{"compound": "Mg4HfZrPb2", "space_group": "P4/mmm", "method": "rev-vdW-DF2", "remark": "doubtful: it includes the strain energy of another functional's geometry", "energy of mixing from Mg2HfPb and Mg2ZrPb in the P4/mmm structure [meV/atom]": -0.232}